First-principles data

crystal & system & method & remark & energy of absorption of sulfur with respect to gaseous H$_{2}$S minus H$_{2}$ (negative when exothermic) [eV] & energy relative to adsorbed S [eV] \\
\hline
interstitial S beneath the Si-terminated (10$\bar{1}$1) surface of hexagonal MoSi$_{2}$ & S: 1.4 at./nm², strongest-binding site ≤ 2.15 Å deep & RPBE on rescaled rev-vdW-DF2 geometries & the same calculation in rev-vdW-DF2 missed its lab check on pure metals; a host atom moved far off its site; metastable, as a structure with a displaced host atom lies over 1 eV lower & 4.17 & 5.32 \\